Calculated properties

| compound | case | theory | remark | result |
|---|---|---|---|---|
| Ar–Cs pair (neutral atoms, isolated) | lowest unrestricted SCF solution located | scalar-relativistic r2SCAN | - | Nα − Nβ at R = 2.2 Å 1; Nα − Nβ at R = 2.4 Å 1; Nα − Nβ at R = 2.6 Å 1; Nα − Nβ at R = 2.8 Å 1; Nα − Nβ at R = 3 Å 1; Nα − Nβ at R = 3.25 Å 1 |
| the gas-phase oxidative addition RhCp + CH3OH → RhH(CH3O)Cp | - | PBE0-D3(BJ)//ωB97X-D3(BJ) | the same calculation in ωB97M-V missed its lab check on activation energies | ΔH‡ (298 K, triplet path, vs. separated reactants) 30.2 kJ/mol |
| Ru_3 cluster on the clean AlN(10-10) surface | putative global minimum, unreacted with the surface | r2SCAN+rVV10 | this method missed its lab check; the flat form isn't level | binding energy per atom relative to isolated adatoms (positive = bound) 1.11 eV; ΔE for detaching one adatom to infinite separation on the surface 1.36 eV; E/atom above the bulk metal 2.52 eV; Eb = (E_slab + n E_atom − E_cluster/slab)/n 4.15 eV |
| amorphous In-Ga-Zn oxide (In:Ga:Zn = 2:1:1) | In atom (bonded to 6 O; 3.91 Å from the defect) at interstitial H (charge -1; as H on metal; nearest metals In at 1.8 Å, Ga at 2.6 Å, Zn at 2.7 Å, Zn at 2.7 Å and In at 2.7 Å) | HSE06 on r2SCAN geometries | such values missed their lab check, which had only other elements; a learned potential made the glass; usually not the lowest form at this charge; includes a lasting rearrangement of the glass | indium-115 quadrupolar coupling C_Q -180 MHz |
| reaction of aqueous [Ba(H2O)9]2+ with F- to form [BaF(H2O)7]+ and 2 H2O | - | ωB97M-V/SMD//B3LYP-D4 with 12 explicit outer waters | this method missed its lab check; the method's mean absolute error on like measurements is 1.8 log units | binding constant expressed as log10 K at 25 °C 0.1; ΔG° of reaction at 25 °C -0.8 kJ/mol |
| bare Mo(110) surface | C atom (in C4H10AlO; bonded to 3 H and Al) of reacted AlMe2(OiPr) (split into C4H10AlO (on Mo) and CH3 (on Mo)), adsorbed at an areal density of 0.89/nm² | RPBE ΔSCF on r2SCAN+rVV10 geometries | not checked against measurements; other products may be lower; the hole is probably overscreened in this small cell; a charge-transfer final state, so the main line may lie higher | C 1s core-level shift vs. C bonded to 3 H and Al in gaseous AlMe2(OiPr) (adsorbate-free surface work function added) -1.33 eV |
| gas-phase dissociative electron attachment e⁻ + InMe(NHMe) → In(NHMe)⁻ + CH3 | - | PBE0-D3(BJ)//ωB97X-D3(BJ) | not checked against measurements | thermochemical threshold at 0 K 0.66 eV |
| SiHCH3* → CH3* + SiH* on Ru(0001) | - | optB88-vdW//rev-vdW-DF2 | the same calculation in rev-vdW-DF2 missed its lab check; a bond is so stretched that an adsorbate may be little more than its pieces; the barrier may be far too high, as the path may not begin at the reactant's lowest pose | activation barrier relative to the adsorbed reactant 1.09 eV |